NdCo3P2 in Pmmn was studied in r2SCAN (remark: 4f levels left out), where its calculated band gap equals 0.00 eV.
In2BiAs in I-42d was studied in HSE06, where its calculated band gap equals 0.00 eV.
LaPdPO in P4/nmm was studied in HSE06, where its calculated band gap equals 0.00 eV.
Within HSE06, GaF2 in C2/c is found to have a calculated band gap of 3.67 eV.
Within r2SCAN, Pt12AuSb3 in P4/mmm is found to have a calculated band gap of 0.00 eV.
YAgCr2O8 in I-4 was studied in HSE06, where its calculated band gap equals 2.47 eV.
MgHfWO6 in P4_2nm was studied in HSE06, where its calculated band gap equals 3.97 eV.
Within HSE06, C6H4Br2S in P2_1/c is found to have a calculated band gap of 3.42 eV.
Within HSE06, C14H8F6N2 in P2_1/c is found to have a calculated band gap of 3.08 eV.
CsRbC2 in Pnma was studied in HSE06, where its calculated band gap equals 4.65 eV.
GaSnBrCl2 in P2_1/m was studied in HSE06, where its calculated band gap equals 3.50 eV.
Within r2SCAN, LaGe3 in R-3m is found to have a calculated band gap of 0.00 eV.
Sc4RuTe in P21/m was studied in r2SCAN, where its calculated band gap equals 0.00 eV.
Ag2TeSe3 in Immm was studied in HSE06, where its calculated band gap equals 0.00 eV.
Within r2SCAN, La2AgPtO6 in C2/m is found to have a calculated band gap of 0.40 eV.
Sn2TeSe2 in Immm was studied in r²SCAN+rVV10, where its calculated band gap equals 0.00 eV.
Within HSE06, Na2MnCl5 in Cmcm is found to have a calculated band gap of 2.39 eV.
When InS (orthorhombic, Pnnm) is measured, the band gap is 1.9 eV. Within HSE06, InS (indium(II) sulfide) in R-3m is found to have a calculated band gap of 0.70 eV.
Zr6Pd7Al16 in Fm-3m was studied in r2SCAN, where its calculated band gap equals 0.00 eV.
AgScP2S6 in P-31c was studied in HSE06, where its calculated band gap equals 2.96 eV.
Within r2SCAN, BiTiGeO6 in P-31c is found to have a calculated band gap of 0.00 eV.
Ti2N2S in P6_3/mmc was studied in HSE06, where its calculated band gap equals 0.33 eV.
Within r²SCAN+rVV10, Ca11SnSb9 in Iba2 is found to have a calculated band gap of 0.00 eV.
Na3La2HoSe6 in C2/m was studied in HSE06 (remark: 4f levels left out), where its calculated band gap equals 2.79 eV.